Simulation summary

r²SCAN+rVV10 predicts that wurtzite GaN with In on 33.3% of the cation sites ((0001) film at -2% biaxial strain, one quasi-random Ga32In16N48 cell) (remark: not checked against measurements) has an electromechanical coupling kt² of 1.4 %. LDA gives Mg-Ti co-doped wurtzite AlN with 16.7% Mg and 16.7% Ti on the cation sites ((0001) film, -1% epitaxial strain, one Al32Mg8Ti8N48 SQS supercell) (remark: the same calculation in r2SCAN+rVV10 missed its lab check) an electromechanical coupling kt² of 9.9 %. PBEsol predicts that Sr-Sn co-doped wurtzite AlN with 12.5% Sr and 12.5% Sn on the cation sites (0 GPa, Al36Sr6Sn6N48 quasirandom supercell, single configuration) (remark: the same calculation in r2SCAN+rVV10 missed its lab check) has an electromechanical coupling kt² of 4.8 %. LDA predicts that wz-ZnO with a cation-site Mg concentration of 50% ((0001) film, +3% epitaxial strain, one Zn24Mg24O48 SQS supercell) (remark: not checked against measurements) has an electromechanical coupling kt² of 48.3 %. LDA gives wurtzite ZnO with uncompensated vacancies on 6.25% of the O sites (stress-free, Zn48O45 cell) (remark: not checked against measurements) an electromechanical coupling kt² of 6.5 %. PBEsol gives Sr-Zr co-doped wurtzite GaN with 4.17% Sr and 4.17% Zr on the cation sites (0 GPa, Ga44Sr2Zr2N48 quasirandom supercell, single configuration) (remark: not checked against measurements) an electromechanical coupling kt² of 2.5 %. r²SCAN+rVV10 predicts that wurtzite GaN with Ca on 25% of the cation sites and Si on 25% of the cation sites (stress-free, one quasi-random Ga24Ca12Si12N48 cell) (remark: not checked against measurements) has an electromechanical coupling kt² of 5.5 %. HSE06 gives Li-In co-doped wurtzite ZnO with 25% Li and 25% In on the cation sites (0 GPa, Zn24Li12In12O48 quasirandom supercell, single configuration) (remark: not checked against measurements) an electromechanical coupling kt² of 20.5 %. r2SCAN gives wz-AlN with a cation-site La concentration of 16.7% ((0001) film, 0% epitaxial strain, one Al40La8N48 SQS supercell) (remark: the same calculation in r2SCAN+rVV10 missed its lab check) an electromechanical coupling kt² of 3.3 %. HSE06 gives Zn-Si co-doped wurtzite Al0.75Sc0.25N with 4.17% Zn and 4.17% Si on the cation sites (0 GPa, Al32Sc12Si2Zn2N48 quasirandom supercell, single configuration) (remark: the same calculation in r2SCAN+rVV10 missed its lab check) an electromechanical coupling kt² of 15.4 %. HSE06 predicts that Ga-Gd co-doped wurtzite AlN with 8.33% Ga and 8.33% Gd on the cation sites (0 GPa, Al40Ga4Gd4N48 quasirandom supercell, single configuration) (remark: the same calculation in r2SCAN+rVV10 missed its lab check) has an electromechanical coupling kt² of 7.0 %. r²SCAN+rVV10 predicts that wurtzite AlN (stress-free) (remark: this method missed its lab check) has an electromechanical coupling kt² of 6.8 %. PBEsol predicts that AlN (wurtzite), La content 25% of all cation sites, La in alternate (0001) layers only (supercell of Al36La12N48, σij = 0 for all components) (remark: the same calculation in r2SCAN+rVV10 missed its lab check) has an electromechanical coupling kt² of 2.5 %. HSE06 predicts that wurtzite GaN with Ca on 8.33% of the cation sites and Sn on 8.33% of the cation sites (stress-free, one quasi-random Ga40Ca4Sn4N48 cell) (remark: not checked against measurements) has an electromechanical coupling kt² of 3.1 %. HSE06 predicts that wz-AlN with a cation-site Ga concentration of 66.7% (0 GPa, Ga32Al16N48 quasirandom supercell, single configuration) (remark: the same calculation in r2SCAN+rVV10 missed its lab check) has an electromechanical coupling kt² of 2.6 %. r²SCAN+rVV10 predicts that wz-GaN with a cation-site La concentration of 16.7% ((0001) film, -3% epitaxial strain, one Ga40La8N48 SQS supercell) (remark: not checked against measurements) has an electromechanical coupling kt² of 0.6 %.